{"compound": "α-cristobalite SiO2(101) surface with 4.9 single silanol groups per nm²", "system": "band of the O-H stretch of OH bonded to Si (one mode per cell) at the reacting site before the step Hf-O-H* + TiCl4 → Hf-O-TiCl3* + HCl (earlier: HfCl4 binds at O-H and loses Cl as HCl, then H2O replaces the grafted group's Cl with OH, releasing HCl (three times)), simulation cell of 1.6 nm²", "method": "r2SCAN+rVV10", "remark": "not checked against measurements", "infrared band strength per cell for out-of-plane polarisation [km/mol]": 7.5}
{"compound": "Ge(100)-(2×1), with one SH and one H on each dimer, and every SH on the same side of the row", "system": "band of the Ge-S stretch of SH bonded to Ge (3 modes per cell) at the reacting site before the step S-H* + Hf(NMe2)4 → S-Hf(NMe2)3* + HNMe2, 1.3 nm² cell", "method": "DFT (PBEsol)", "remark": "not checked against measurements; rough, from few k-points", "total in-plane IR intensity per cell (both components added) [km/mol]": 26}
{"compound": "clean Ru(0001) surface", "system": "band of the symmetric N-H stretch of NH2 bonded to N and Ru (one mode per cell) at the reacting site after the step N2H4 → NHNH2* + H* (N2H4 dissociates at a bond to H), simulation cell of 1.0 nm²", "method": "DFT (PBEsol)", "remark": "not checked against measurements; the product may have lower forms", "infrared band strength per cell for out-of-plane polarisation [km/mol]": 0.8}
{"compound": "pristine (0001) face of beta-Si3N4", "system": "band of the rock of CH3 bonded to N (mixed with the N-C stretch of CH2 bonded to C and N; N-C stretch of CH3 bonded to N; the 2nd highest in wavenumber of 3 such; 6 modes per cell) at the reacting site after the step Hf(NEtMe)4 → Hf(NEtMe)3* + NEtMe*, simulation cell of 1.5 nm²", "method": "DFT (PBEsol)", "remark": "not checked against measurements; the product may have lower forms", "infrared band strength per cell for out-of-plane polarisation [km/mol]": 5.4}
{"compound": "clean Si(001)-(2×1) surface", "system": "band of the bend of GeH bonded to three Si (2 modes per cell) at the reacting site after the step SiH3CH3(g) → SiH2CH3* + H* (at neighbouring atoms of two dimers in one row (bare Ge and bare Ge)), simulation cell of 2.4 nm²", "method": "r2SCAN+rVV10", "remark": "not checked against measurements; the product may have lower forms", "infrared band strength per cell for out-of-plane polarisation [km/mol]": 0.1}
{"compound": "amorphous InGaZnO4 surface carrying 6.9 × 10¹⁴ OH/cm²", "system": "band of the O-H stretch of hydrogen-bonded OH bonded to Ga and In (the higher in wavenumber of 2 such; one mode per cell) at the reacting site before the step O-SiH2(NEt2)* + H2O → O-SiH2(OH)* + HNEt2 (earlier: SiH2(NEt2)2 binds at O-H and loses NEt2 as HNEt2), simulation cell of 1.2 nm²", "method": "DFT (PBEsol)", "remark": "not checked against measurements; one small patch, and a learned potential made the glass", "infrared band strength per cell for out-of-plane polarisation [km/mol]": 11}
{"compound": "amorphous Al2O3 surface carrying 7.2 × 10¹⁴ OH/cm²", "system": "band of the O-H stretch of hydrogen-bonded OH bonded to two Al (the lower in wavenumber of 2 such; one mode per cell), simulation cell of 1.1 nm²", "method": "DFT (PBEsol)", "remark": "not checked against measurements; one small patch, and a learned potential made the glass", "infrared band strength per cell for out-of-plane polarisation [km/mol]": 68}
{"compound": "(001) facet of monoclinic HfO2 hydroxylated to 7.6 bridging OH sites per nm²", "system": "band of the Hf-O stretch of OH bonded to two Hf (mixed with the antisymmetric Hf-O stretch of O bonded to three Hf; bend of OH bonded to two Hf; one mode per cell) at the reacting site before the step O-H* + (O)2HfCl2* → (O)3HfCl* + HCl (earlier: HfCl4 binds at O-H and loses Cl as HCl, then the grafted group loses Cl as HCl to another O-H; one surface proton had also moved), simulation cell of 1.1 nm²", "method": "rev-vdW-DF2", "remark": "not checked against measurements; less sure, as it couples to atoms that were held", "infrared band strength per cell for out-of-plane polarisation [km/mol]": 15}
{"compound": "clean Mo(110) surface", "system": "band of the symmetric stretch of H bonded to Mo and Si (mixed with the antisymmetric stretch of H bonded to Mo and Si; 2 modes per cell) at the reacting site before the step Cl* + SiH3* → SiH3Cl (earlier: SiH3Cl dissociates at its bond to Cl), simulation cell of 1.1 nm²", "method": "DFT (PBEsol)", "remark": "not checked against measurements", "infrared band strength per cell for out-of-plane polarisation [km/mol]": 14}
{"compound": "hydroxyl-covered (0001) facet of hexagonal-phase La2O3 (10.0 OH/nm²)", "system": "band of the bend of OH bonded to three La (the 3rd highest in wavenumber of 4 such; 2 modes per cell) at the reacting site before the step O-H* + HfCl4 → O-HfCl3* + HCl, simulation cell of 1.2 nm²", "method": "r2SCAN+rVV10", "remark": "not checked against measurements; one of several forms of this termination", "infrared band strength per cell for out-of-plane polarisation [km/mol]": 9.7}
{"compound": "clean Al(111) surface", "system": "band of the antisymmetric N-C stretch of CH3 bonded to N (mixed with the rock of CH3 bonded to N; the lower in wavenumber of 2 such; one mode per cell) at the reacting site before the step SiMe3* → SiMe2* + Me* (earlier: SiMe3(NMe2) dissociates at its bond to NMe2), simulation cell of 1.1 nm²", "method": "rev-vdW-DF2", "remark": "not checked against measurements", "infrared band strength per cell for out-of-plane polarisation [km/mol]": 0.0}